PET-OMat-S (machine-learned potential) run on YNi4Cu8 (C2/m), neutral Ni-on-Cu antisite (14-fold site), 26-atom cell, from the pure elements finished: formation energy = -0.02 eV
DFT-HSE06 run on YSc4In2N7 (C2/m), Lu substituting for Sc (site 1 of 2), 12.5% Lu finished: lattice constant a = 10.70 Å, lattice constant b = 3.271 Å, lattice constant c = 9.861 Å, mean distance from the doped site to its 6 nearest neighbours = 2.323 Å, change in volume per atom = 1.286 %